Computed values

hydroxylated (101) face of α-cristobalite SiO₂ with 4.9 OH nm⁻² present as single silanols, band of the C-C stretch of CH bonded to two C and Hf (the higher in wavenumber of 2 such; 4 modes per cell) at the reacting site after the step O-H* + HfCp2Me2 → O-Hf(C5H5)2Me* + CH4, 1.6 nm² supercell by rev-vdW-DF2 (remark: the product may have lower forms) => mean length of the stretching bonds 1.420 Å